Q: What does r²SCAN ΔSCF on r²SCAN+rVV10 geometries give for a surface Mo atom (bonded to 10 Mo, and to 2 C and Co of the adsorbate; 0.2 Å above the adsorbate-free surface's top heavy atom) beside intact adsorbed CoCp2 on adsorbate-free Mo(110) (coverage 0.89 per nm²) (remark: its lab check passed, but had no case like this; partly dissociated, with a bond stretched by over 18%)?
A: The BE(Mo 3d5/2) relative to the Fermi edge with single-line experimental calibration is 227.82 eV, the Mo 3d5/2 binding energy shift relative to the substrate peak is -0.08 eV, the Mo 3d5/2 initial-state shift vs. the substrate line is 0.04 eV and the final-state component of the Mo 3d5/2 CLS (referenced to the substrate line) is -0.12 eV.